BaH2 (Pnma, no. 62), substitutional scandium impurity at the barium site (Sc_Ba), sublattice concentration 1/8 / DFT (PBEsol) / substitution energy E_sub: 0.89 eV
ThSiS (I4/mmm, no. 139), substitutional aluminum impurity at the silicon site (Al_Si), sublattice concentration 1/10 / DFT (PBEsol) (remark: doubtful) / substitution energy E_sub: 0.71 eV
PbF2 (R-3m, no. 166), substitutional sulfur impurity at the fluorine site (S_F), -3% (111) epitaxial strain, dopant fraction 1/16 / r²SCAN+rVV10 (remark: doubtful: it includes the strain energy of another functional's geometry) / substitution energy E_sub: 5.87 eV
NiCu2 (Fm-3m), Co substituting for Ni, 1 in 8 / DFT (LDA) / substitution energy E_sub: 0.74 eV
baddeleyite-type TiO2, substitutional zirconium impurity at the titanium site (Zr_Ti), sublattice concentration 1/8 / DFT (PBEsol) (remark: doubtful) / substitution energy E_sub: -0.96 eV
TaMo3N4 (P-6m2), Bi substituting for Ta, 1 in 4 / DFT (PBE) (remark: doubtful: it includes the strain energy of another functional's geometry) / substitution energy E_sub: 8.08 eV
Ti3ZrSi4 (Cmc21, no. 36), substitutional aluminum impurity at the silicon site (Al_Si) (site 3 of 3), sublattice concentration 1/16 / DFT (PBE) / substitution energy E_sub: 0.83 eV
B2Al3P4As (R3m, no. 160), substitutional silicon impurity at the phosphorus site (Si_P) (site 2 of 4), sublattice concentration 1/16 / MACE-MPA-0 (machine-learned potential) / substitution energy E_sub: 0.62 eV
Si7C (P-43m, no. 215), substitutional arsenic impurity at the carbon site (As_C), sublattice concentration 1/4 / PET-OMat-S (machine-learned potential) / substitution energy E_sub: -1.44 eV
SnSi3 (R3, no. 146), substitutional aluminum impurity at the tin site (Al_Sn) (site 3 of 3), sublattice concentration 1/6 / AM05 (remark: doubtful: it includes the strain energy of another functional's geometry) / substitution energy E_sub: 0.39 eV
BaSiN2 (P21/c, no. 14), substitutional sulfur impurity at the nitrogen site (S_N) (4-fold site), sublattice concentration 1/16 / RPBE (remark: doubtful: it includes the strain energy of another functional's geometry) / substitution energy E_sub: 2.37 eV
NiFeAs4 (R-3m, no. 166), substitutional ruthenium impurity at the iron site (Ru_Fe), sublattice concentration 1/4 / DFT (PBEsol) / substitution energy E_sub: -0.08 eV
ZnCuS2 (P3m1, no. 156), substitutional antimony impurity at the copper site (Sb_Cu), +2% (0001) epitaxial strain, dopant fraction 1/9 / r²SCAN+SOC (remark: doubtful: it includes the strain energy of another functional's geometry) / substitution energy E_sub: -0.37 eV
Al5Mo (P-1, no. 2), substitutional cadmium impurity at the aluminum site (Cd_Al) (next to 9 Al and 3 Mo), sublattice concentration 1/30 / DFT (LDA) (remark: doubtful: it includes the strain energy of another functional's geometry) / substitution energy E_sub: 0.78 eV
MoHfC (P3m1, no. 156), substitutional zirconium impurity at the hafnium site (Zr_Hf), sublattice concentration 1/9 / RPBE (remark: doubtful: it includes the strain energy of another functional's geometry) / substitution energy E_sub: 0.12 eV
NiNbSi (F-43m, no. 216), substitutional platinum impurity at the nickel site (Pt_Ni), sublattice concentration 1/8 / DFT (r2SCAN) / substitution energy E_sub: -0.53 eV
PbMgSeTe (R3m), Bi substituting for Pb, 1 in 7 / r²SCAN+rVV10 / substitution energy E_sub: 1.54 eV
In3Ga2AlN6 (Cm), C substituting for N (next to 3 Ga and 1 In), 1 in 18 / SevenNet-l3i5 (machine-learned potential) / substitution energy E_sub: 2.56 eV
hexagonal Ge2Sb2Te5, substitutional hafnium impurity at the antimony site (Hf_Sb), sublattice concentration 1/8 / PET-OMat-S (machine-learned potential) (remark: doubtful: it includes the strain energy of another functional's geometry) / substitution energy E_sub: -1.57 eV
SnPbF4 (C2221, no. 20), substitutional antimony impurity at the tin site (Sb_Sn), sublattice concentration 1/4 / DFT (PBEsol) / substitution energy E_sub: 2.22 eV
Cd3ZnS2Se2 (P3m1), Ag substituting for Zn, 1 in 4 / DFT (PBE) (remark: doubtful: it includes the strain energy of another functional's geometry) / substitution energy E_sub: 1.71 eV
zinc-blende GaP, substitutional antimony impurity at the phosphorus site (Sb_P), sublattice concentration 1/27 / DFT (PBE) / substitution energy E_sub: 1.12 eV
zinc-blende AlN, substitutional iron impurity at the aluminum site (Fe_Al), sublattice concentration 1/27 / DFT (r2SCAN) / substitution energy E_sub: 3.61 eV
Ti2ZrHfN4 (I-4m2, no. 119), substitutional vanadium impurity at the titanium site (site 1 of 2), sublattice concentration 1/8 / DFT (r2SCAN) (remark: doubtful: it includes the strain energy of another functional's geometry) / substitution energy E_sub: 1.27 eV
TiNb2TaC4 (P2/m), Hf substituting for Ta, 1 in 4 / DFT (r2SCAN) / substitution energy E_sub: -0.63 eV
Al4Sb3As (P-43m, no. 215), substitutional zinc impurity at the aluminum site (Zn_Al), sublattice concentration 1/16 / revPBE+D3(BJ) (remark: doubtful) / substitution energy E_sub: 0.66 eV
Mo2SeTe3 (P3m1, no. 156), substitutional arsenic impurity at the selenium site (As_Se), sublattice concentration 1/4 / DFT (LDA) (remark: doubtful: it includes the strain energy of another functional's geometry) / substitution energy E_sub: 1.09 eV
ZnCd3Se4 (P3m1, no. 156), substitutional silver impurity at the cadmium site (Ag_Cd) (site 1 of 3), sublattice concentration 1/12 / DFT (PBEsol) / substitution energy E_sub: 1.60 eV
ZnMgSi2O6 (R3, no. 146), substitutional germanium impurity at the silicon site (Ge_Si) (site 1 of 2), sublattice concentration 1/8 / DFT (LDA) (remark: doubtful) / substitution energy E_sub: 3.21 eV
Y2Sc2AlN5 (R3m), S substituting for N (next to 6 Y), 1 in 15 / DFT (LDA) (remark: doubtful: it includes the strain energy of another functional's geometry) / substitution energy E_sub: 1.25 eV
NbAlO4 (Cmmm, no. 65), substitutional titanium impurity at the niobium site (Ti_Nb), doped at 1 in 4, biaxially strained by +2% in the (001) plane (tetragonal {001}) / DFT (LDA) (remark: doubtful: it includes the strain energy of another functional's geometry) / substitution energy E_sub: 0.65 eV
beta1-Ni3Si, substitutional tin impurity at the silicon site (Sn_Si), sublattice concentration 1/8 / DFT (PBE) / substitution energy E_sub: 1.46 eV